Calculated properties

HSE06 on r2SCAN geometries gives an O atom (bonded to 2 In and 1 Ga at 1.82 to 2.20 Å) in amorphous InGaZnO4 (cooled at 270 K/ps) (defect-free, quenched sample 4) (remark: such values missed their lab check; a learned potential made the glass; the sign means little, as η is near 1) a ¹⁷O QCC (C_Q) of 5.26 MHz.